Simulation summary

crystal	case	method	remark	result
perovskite CaTiO3 with 4 Bi for Ca and 4 Sc for Ti in 8 formula units	one quasi-random cell, stress-free, space group Cc, pseudocubic axes a ≤ b ≤ c	PBEsol	not checked against measurements; the perovskite cell's tilts and polarity may come from its cation order	average M–X–M angle between connected octahedra 151.4 °; maximum absolute deviation of the lattice angles α, β, γ from 90° 0.7 °
perovskite SrTiO3 with 1 Ca for Sr in 8 formula units	stress-free, space group P-4m2, pseudocubic axes a ≤ b ≤ c	LDA	not checked against measurements; the perovskite cell's tilts and polarity may come from its cation order	average M–X–M angle between connected octahedra 167.4 °